Calculated properties

quartz (SiO₂) in P3₂21, complex formed by the H interstitial and a Sn-on-Si substitution (Hᵢ–Sn_Si), net spin 0 μB at charge +1 and 1 μB at charge 0 by HSE => (0/1+) defect level above the top of the valence band 4.29 eV, (0/1+) defect level below the bottom of the conduction band 3.53 eV
ordered Mg₀.₅Zn₀.₅O in Pmc2₁, C-on-O substitution (CO), an ordered alloy, on the 2a site with 2 Mg + 2 Zn neighbours at a mean 1.98 Å by HSE (remark: a charge may not be stable; the host's gap may be too narrow) => (3+/4+) defect level above the top of the valence band 1.61 eV, (3+/4+) defect level below the bottom of the conduction band 2.25 eV, (2+/3+) defect level above the top of the valence band 1.75 eV, (2+/3+) defect level below the bottom of the conduction band 2.12 eV
Mn substitution at Mo paired with a neighbouring H adatom, free-standing 2D 2H-MoTe₂ by HSE (remark: the same atoms are lower as another defect; such values missed their lab check) => (0/1+) defect level above the top of the valence band 0.32 eV, (0/1+) defect level below the bottom of the conduction band 1.25 eV, vacuum-referenced (+1/0) charge transition level -4.90 eV, (1-/0) defect level above the top of the valence band 0.85 eV, (1-/0) defect level below the bottom of the conduction band 0.71 eV, vacuum-referenced (0/-1) charge transition level -4.36 eV
GaN, complex formed by a S-on-N substitution and a Li-on-Ga substitution (SN–LiGa), net spin 1 μB at charge 0 and 0 μB at charge -1 by DD-r²SCAN => (1-/0) defect level above the top of the valence band 1.09 eV, (1-/0) defect level below the bottom of the conduction band 2.60 eV
rhombohedral YOF, K-on-Y substitution (KY) by HSE (remark: a charge may not be stable; the host's gap may be too narrow) => (0/1+) defect level above the top of the valence band 1.52 eV, (0/1+) defect level below the bottom of the conduction band 5.12 eV, (1-/0) defect level above the top of the valence band 1.54 eV, (1-/0) defect level below the bottom of the conduction band 5.10 eV, (2-/1-) defect level above the top of the valence band 1.61 eV, (2-/1-) defect level below the bottom of the conduction band 5.03 eV
NH₃_S defect in free-standing single-layer 2H-WS₂ by r²SCAN+rVV10 (remark: the same atoms are lower as another defect; such values missed their lab check) => (0/1+) defect level above the top of the valence band 0.22 eV, (0/1+) defect level below the bottom of the conduction band 1.75 eV, vacuum-referenced (+1/0) charge transition level -5.73 eV, (1-/0) defect level above the top of the valence band 1.84 eV, (1-/0) defect level below the bottom of the conduction band 0.13 eV, vacuum-referenced (0/-1) charge transition level -4.11 eV
ordered Mg₀.₂₅Zn₀.₇₅Se in P-43m, Sc-on-Zn substitution (ScZn), an ordered alloy by DD-RSH-CAM (remark: less sure for a partly filled d or f shell; this method missed its lab check) => (0/1+) defect level above the top of the valence band 3.07 eV, (0/1+) defect level below the bottom of the conduction band 0.30 eV
4H-SiC in P63mc, As on Si's site next to a vacancy of Si, on the quasi-cubic site of Si and the quasi-cubic site of Si, net spin 2 μB at charge -1 and 1 μB at charge -2 by HSE (remark: the spin is unsure) => (2-/1-) defect level above the top of the valence band 2.30 eV, (2-/1-) defect level below the bottom of the conduction band 0.84 eV
ordered AlSb₀.₇₅As₀.₂₅ in P-43m, Re-on-Al substitution (ReAl), an ordered alloy by r²SCAN+rVV10 with HSE06 band edges (remark: spin-orbit coupling matters here, and is left out; less sure for a partly filled d or f shell) => (0/1+) defect level above the top of the valence band 0.48 eV, (0/1+) defect level below the bottom of the conduction band 0.94 eV
AlN, complex formed by the H interstitial and a B-on-Al substitution (Hᵢ–B_Al), net spin 1 μB at charge 0 and 0 μB at charge -1, in a metastable form at charge -1 by r²SCAN (remark: one charge is never the lowest (negative U); this method missed its lab check) => (1-/0) defect level above the top of the valence band 4.37 eV, (1-/0) defect level below the bottom of the conduction band 0.53 eV
Si₂N₂O in Cmc2₁, Cr-on-Si substitution (CrSi), net spin 1 μB at charge +1 and 2 μB at charge 0 by HSE => (0/1+) defect level above the top of the valence band 0.77 eV, (0/1+) defect level below the bottom of the conduction band 5.82 eV
WO₃ in P2₁/c, Au-on-W substitution (AuW) by r²SCAN with HSE06 band edges (remark: spin-orbit coupling matters here, and is left out; less sure for a partly filled d or f shell; the host's gap is unsure) => (1-/0) defect level above the top of the valence band 1.43 eV, (1-/0) defect level below the bottom of the conduction band 1.68 eV, (3-/1-) defect level above the top of the valence band 1.88 eV, (3-/1-) defect level below the bottom of the conduction band 1.23 eV
CaF2 in Fm-3m, La on Ca's site, net spin 1 μB at charge 0 and 0 μB at charge -1, in a metastable form at charge 0 by HISS (remark: this method missed its lab check) => (1-/0) defect level above the top of the valence band 9.45 eV, (1-/0) defect level below the bottom of the conduction band 1.14 eV
ZnTe, Ge-on-Zn substitution (GeZn), net spin 0 μB at charge +2 and 1 μB at charge +1 by DD-r²SCAN => (1+/2+) defect level above the top of the valence band 0.57 eV, (1+/2+) defect level below the bottom of the conduction band 1.92 eV
zinc-blende GaAs in F-43m, Ga on As's site, net spin 0 μB at charge 0 and 1 μB at charge -1 by HISS (remark: the spin is unsure; this method missed its lab check) => (1-/0) defect level above the top of the valence band 0.62 eV, (1-/0) defect level below the bottom of the conduction band 1.10 eV
an extra Ni atom in silicon-rich hydrogenated amorphous silicon nitride (SiN:H) with 13% H, mean over cells' lowest sites by r²SCAN+rVV10 on r²SCAN geometries (remark: not checked against measurements; the glass is a bond-switching model) => (0/1+) defect level above the top of the valence band 0.42 eV